Simulation summary

With r2SCAN, we obtain for ZrZnAl4 (Cmmm) an unscreened Drude plasma frequency ħω_p of 4.38 eV, a minimum Drude plasma frequency over polarization directions of 3.55 eV, a lowest-energy plasmon of 15.94 eV, a −ε1/ε2 at 633 nm of 0.02, a solar absorptance at zero transmittance of 35 % and a fraction of daylight transmitted by a 10-nm-thick film of 10 %.
Calculations on AgSn8Sr2 (P4/mmm) with r2SCAN yield an unscreened Drude plasma frequency ħω_p of 5.32 eV, a minimum Drude plasma frequency over polarization directions of 4.87 eV, a lowest-energy plasmon of 12.61 eV, a −ε1/ε2 at 633 nm of 1.4, a solar absorptance at zero transmittance of 20 % and a fraction of daylight transmitted by a 10-nm-thick film of 22 %.
With r²SCAN+rVV10, we obtain for Ba4CaLa3Te8 (R-3m) an unscreened Drude plasma frequency ħω_p of 3.18 eV, a lowest-energy plasmon of 1.24 eV, a spectral width of the transmission window above the plasmon of 0.00 eV, a solar absorptance at zero transmittance of 72 %, a fraction of daylight transmitted by a 10-nm-thick film of 89 % and a width of the photon-energy range with hyperbolic dispersion of 0.00 eV.
With r2SCAN, we obtain for Cr5Rh (Cmmm) an unscreened Drude plasma frequency ħω_p of 3.49 eV, a minimum Drude plasma frequency over polarization directions of 3.08 eV, a lowest-energy plasmon of 9.72 eV, a solar absorptance at zero transmittance of 44 %, a fraction of daylight transmitted by a 10-nm-thick film of 21 % and a width of the photon-energy range with hyperbolic dispersion of 0.00 eV.
Calculations on NbRhRuSn (I-4m2) with r2SCAN yield an unscreened Drude plasma frequency ħω_p of 2.73 eV, a minimum Drude plasma frequency over polarization directions of 2.03 eV, a lowest-energy plasmon of 20.92 eV, a solar absorptance at zero transmittance of 45 %, a fraction of daylight transmitted by a 10-nm-thick film of 14 % and a width of the photon-energy range with hyperbolic dispersion of 0.00 eV.
Calculations on RhSi3Sr (I4mm) with r2SCAN yield an unscreened Drude plasma frequency ħω_p of 4.34 eV, a minimum Drude plasma frequency over polarization directions of 4.19 eV, a lowest-energy plasmon of 15.86 eV, a −ε1/ε2 at 633 nm of 0.81, a solar absorptance at zero transmittance of 38 % and a fraction of daylight transmitted by a 10-nm-thick film of 38 %.
Calculations on Ag9Ga2Zn (P4/mmm) with r2SCAN yield an unscreened Drude plasma frequency ħω_p of 7.50 eV, a minimum Drude plasma frequency over polarization directions of 7.09 eV, a −ε1/ε2 at 633 nm of 3.0, a solar absorptance at zero transmittance of 14 %, a fraction of daylight transmitted by a 10-nm-thick film of 40 % and a width of the photon-energy range with hyperbolic dispersion of 0.00 eV.
With r2SCAN, we obtain for CuAu5Al4 (Immm) an unscreened Drude plasma frequency ħω_p of 6.67 eV, a minimum Drude plasma frequency over polarization directions of 5.73 eV, a lowest-energy plasmon of 13.03 eV, a −ε1/ε2 at 633 nm of 0.44, a solar absorptance at zero transmittance of 29 % and a fraction of daylight transmitted by a 10-nm-thick film of 22 %.
Calculations on AgHf2S4 (Fd-3m) with r2SCAN yield an unscreened Drude plasma frequency ħω_p of 2.96 eV, a lowest-energy plasmon of 19.33 eV, a solar absorptance at zero transmittance of 71 %, a fraction of daylight transmitted by a 10-nm-thick film of 75 % and an absorptive part ε2 of the interband dielectric function averaged from 800 to 2500 nm of 1.8.
Calculations on La6Ru2Sn (C2/m) with r2SCAN yield an unscreened Drude plasma frequency ħω_p of 2.70 eV, a minimum Drude plasma frequency over polarization directions of 2.39 eV, a lowest-energy plasmon of 11.37 eV, a −ε1/ε2 at 633 nm of 0.01, a solar absorptance at zero transmittance of 42 % and a fraction of daylight transmitted by a 10-nm-thick film of 22 %.
Calculations on AuScYZn (F-43m) with r2SCAN yield an unscreened Drude plasma frequency ħω_p of 4.70 eV, a lowest-energy plasmon of 12.41 eV, a −ε1/ε2 at 633 nm of 0.21, a solar absorptance at zero transmittance of 46 %, a fraction of daylight transmitted by a 10-nm-thick film of 46 % and an absorptive part ε2 of the interband dielectric function averaged from 800 to 2500 nm of 20.
With r2SCAN, we obtain for Al3CuPd2Zr3 (P-62m) an unscreened Drude plasma frequency ħω_p of 2.69 eV, a minimum Drude plasma frequency over polarization directions of 1.85 eV, a lowest-energy plasmon of 15.69 eV, a −ε1/ε2 at 633 nm of 0.02, a solar absorptance at zero transmittance of 41 % and a fraction of daylight transmitted by a 10-nm-thick film of 18 %.